Calculated properties

compound  symmetry  theory  remark  formation enthalpy [eV per atom]
FeYOSe<sub>2</sub>  #12  AM05  doubtful: it includes the strain energy of another functional's geometry  -1.59
AgPtTi<sub>4</sub>  #123  HSE06  -  -0.40
Hf3Te  Pm-3m  PBEsol  -  -0.20
Sc<sub>2</sub>GeS  #166  PBEsol  -  -1.43
ZnAgPd<sub>2</sub>  #225  MACE-MPA-0 (machine-learned potential)  -  -0.29
Ga<sub>2</sub>CuAuO<sub>4</sub>  #187  MACE-MPA-0 (machine-learned potential)  -  -1.37
AuPtRuV  #47  OFR2  doubtful  -0.12
Ba4Co2Ag2CN  I4/mmm  MACE-MPA-0 (machine-learned potential)  -  -0.13
RuTaCN  Amm2  r2SCAN  -  -0.21
CoCu<sub>2</sub>  #164  PBEsol  -  0.22
Na2H2SSe  Pm  optB88-vdW  -  -0.79
CuAuY<sub>2</sub>  #38  LDA  -  -0.58
strontium superoxide  #15  vdW-DF2  -  -1.53
In<sub>6</sub>P<sub>2</sub>AsSb<sub>3</sub>  #156  PBEsol  -  -0.09
Sn<sub>2</sub>S<sub>2</sub>SeTe  #156  LDA  doubtful: it includes the strain energy of another functional's geometry  -0.30
RuMgO<sub>4</sub>Cl  #12  PBEsol  -  -1.24